ωB97X-D3(BJ) predicts that the gas-phase ligand exchange Rh(hfac)(CO)2 + Al(CH3)2Cl → RhCl(CO)2 + Al(hfac)(CH3)2 (hfac: hexafluoroacetylacetonate) has a molar activation entropy from infinitely separated reactants along the singlet reaction path at 1 bar and 298 K of -196.7 J/(mol K) and a zero-point energy correction to the activation enthalpy from separated reactants (singlet pathway) of 3.0 kJ/mol.
ωB97X-D3(BJ) predicts that the gas-phase exchange reaction between SiH2(CH3)N(CH3)2 and AlH3 to form SiH3N(CH3)2 + AlH2(CH3) has a molar activation entropy from infinitely separated reactants along the singlet reaction path at 1 bar and 298 K of -165.7 J/(mol K) and a zero-point energy correction to the activation enthalpy from separated reactants (singlet pathway) of 16.4 kJ/mol.
ωB97X-D3(BJ) gives the gas-phase silylation Ir(acac)(CO)2 + Si2Cl6 → Ir(SiCl3)(CO)2 + SiCl3OC(CH3)(CHC(CH3)(O)) (acac: acetylacetonate) a molar activation entropy from infinitely separated reactants along the singlet reaction path at 1 bar and 298 K of -187.1 J/(mol K) and a zero-point energy correction to the activation enthalpy from separated reactants (singlet pathway) of -0.2 kJ/mol.
ωB97X-D3(BJ) predicts that the gas-phase addition reaction of MoO2Br2 with HF giving MoO(OH)Br2F has a molar activation entropy from infinitely separated reactants along the singlet reaction path at 1 bar and 298 K of -143.6 J/(mol K) and a zero-point energy correction to the activation enthalpy from separated reactants (singlet pathway) of 0.4 kJ/mol.
ωB97X-D3(BJ) gives the gas-phase ligand exchange SiHCl2CH3 + Al(CH3)3 → SiHCl(CH3)2 + Al(CH3)2Cl a molar activation entropy from infinitely separated reactants along the singlet reaction path at 1 bar and 298 K of -194.7 J/(mol K) and a zero-point energy correction to the activation enthalpy from separated reactants (singlet pathway) of 8.9 kJ/mol.
ωB97X-D3(BJ) gives the vapor-phase conversion of NbBr5 and SiH2Cl2 into NbHBr4 and SiHBrCl2 by exchange of ligands a molar activation entropy from infinitely separated reactants along the singlet reaction path at 1 bar and 298 K of -181.0 J/(mol K) and a zero-point energy correction to the activation enthalpy from separated reactants (singlet pathway) of 3.0 kJ/mol.
ωB97X-D3(BJ) predicts that the gas-phase ligand exchange MoCp2Cl2 + Si2H6 → MoHCp2Cl + SiH3SiH2Cl has a molar activation entropy from infinitely separated reactants along the singlet reaction path at 1 bar and 298 K of -177.1 J/(mol K) and a zero-point energy correction to the activation enthalpy from separated reactants (singlet pathway) of 4.9 kJ/mol.
ωB97X-D3(BJ) gives the protonolysis channel of the gas-phase MoBr4 + HN(CH3)2 reaction leading to Mo(N(CH3)2)Br3 + HBr a ΔS‡ for the triplet channel referenced to the isolated reactants (T = 298 K, p = 1 bar) of -148.0 J/(mol K) and a zero-point vibrational energy (ZPVE) contribution to the enthalpy of activation from the isolated reactants on the triplet surface of -12.9 kJ/mol.